With G0W0 from r2SCAN + r2SCAN relaxation energies, we obtain for a zinc substitutional on zirconium (Zn_Zr) in orthorhombic HfZrO4 (HZO) in Cmmm (remark: the host's gap may be too narrow; the carriers probably lie mostly on the host's atoms; a doubtful quasiparticle; not converged with the cell's size; not checked against measurements) a (+3/+2) thermodynamic transition level above the valence band edge of 0.20 eV.